Simulation summary

According to r2SCAN, trigonal AuAcSbH (P3m1) has a field gradient Vzz (Ac) of 9.34 ×10²¹ V/m², a field gradient's asymmetry (Ac) of 0.00, a field gradient Vzz (Sb) of -15.0 ×10²¹ V/m², a field gradient's asymmetry (Sb) of 0.00, a quadrupole coupling size (Sb) of 196 MHz and a highest NQR line (Sb) of 58.9 MHz.
According to r2SCAN, Sc4BBr2Cl3 (C2/m) has a field gradient Vzz (B) of -0.21 ×10²¹ V/m², a field gradient's asymmetry (B) of 0.02, a quadrupole coupling size (B) of 0.210 MHz, a highest NQR line (B) of 0.105 MHz, a field gradient Vzz (Br) of 7.19 ×10²¹ V/m² and a field gradient's asymmetry (Br) of 0.36.